Crystal, Case, Functional, Remark, Result
(-111) facet of monoclinic HfO2 bearing 2.3 terminal and 2.3 bridging hydroxyl (OH) groups per square nanometer, "inhibitor layer of aniline (bound by aniline + OH* → C6H6N* + H2O), 1.31 nm² cell", r2SCAN+rVV10, this method missed its lab check on layers' densities and losses, mean reaction energy of the molecules added between 0 and 0.8 per nm² 0.13 eV
clean TiN(100) surface, "full inhibitor layer of 1-hexene (bound by BuCHCH2 → C6H11* + ½ H2), 1.78 nm² cell, 3.4 molecules per nm²", r2SCAN+rVV10, its electronic state is in doubt; the full layer is unfavourable at 200 °C and 100 Pa; this layer may not form, "average C-Ti distance in the surface bonds 2.41 Å; mean Bader charge of the largest adsorbed fragment of a molecule -0.55 e; Δμ_z of the cell relative to the uninhibited surface, with z along the outward normal and positive meaning positive end outward -0.64 e Å"
methyl-functionalized amorphous SiO2 (model of SiOCH) with 2.8 Si-CH3/nm² and 1.4 OH/nm², "reaction [C7H18NO2Si]* + Ru(tmm)(CO)3 → [C7H18NO2Si]Ru(tmm)(CO)2* + CO (Ru(tmm)(CO)3 = tricarbonyl(trimethylenemethane)ruthenium) at a full inhibitor layer of (3-aminopropyl)triethoxysilane (bound by APTES + H* → SiC7H18NO2* + C2H6O; 0.7 per nm²), 1.45 nm² cell", HSE06-D3(BJ)//r2SCAN+rVV10, not checked against measurements; an unconfirmed saddle; one patch of a glass that a learned potential made; the slab may have a lower form, TS energy relative to separated reactants 1.24 eV; activation barrier from the adsorbed state 1.97 eV